magnesium wolframate (MgWO4) in P2/c was studied in DFT (r2SCAN), where its explicit (electron-phonon) part of the temperature derivative of the energy gap at 300 K equals -0.46 meV/K, its electron-phonon zero-point renormalization of the band gap (fixed lattice) equals -543 meV and its constant-volume vibrational band-gap renormalisation at 300 K equals -603 meV.